[HSE06-D3(BJ)//r2SCAN+rVV10] methylated amorphous SiO2 with 2.8 Si-CH3/nm² and 1.4 OH/nm² (model of SiOCH), inhibitor layer of isopropanol (bound by iPrOH + OH* → C3H7O* + H2O), 1.45 nm² supercell (remark: r2SCAN+rVV10 missed its lab check on layers' densities and losses; another form might fill its gaps; one patch of a glass that a learned potential made; the slab may have a lower form; this layer may not form): saturation coverage (until sites run out or further molecules gain over 0.5 eV less than the first) = 0.7 molecules per nm²